Calculations on Pt5Ga (space group Cmmm) with r²SCAN (remark: without LO-TO splitting) yield a highest zone-center phonon of 189 cm⁻¹.
Calculations on SrZnGaGe2 (space group I-4m2, No. 119) with HSE yield a lowest optical phonon at the zone centre (negative if imaginary) of 63.14 cm⁻¹.
With GGA-PBEsol, we obtain for CsLiH4N2 (space group Pm, No. 6) a volume of 13.3 Å³ per atom.
With r²SCAN, we obtain for Be2PAt (space group I-42d, No. 122) an electron effective mass of 0.36 electron masses.